Q: What does r2SCAN give for the (110) surface of Cu2ZnSiTe3S in Cm (ending in half a plane of Zn over Te, from the bulk band edges)?
A: The electron affinity is 4.26 eV.

Q: What does PBE0 give for the H(i)-C(B) complex in cubic boron nitride in F-43m?
A: The (2+/+) double donor level above the valence band is 1.91 eV, the (+/0) donor level above the valence band is 2.98 eV and the (0/2−) transition level above the valence band is 5.99 eV.

Q: What does HSE06 give for LiPaBr4 in C2/m?
A: The calculated Eg (1L) is 0.92 eV.

Q: What does r2SCAN give for a randomly mixed alloy of Mo0.5Co1.5B in I4/mcm?
A: The mean atomic volume is 9.6 A^3/atom.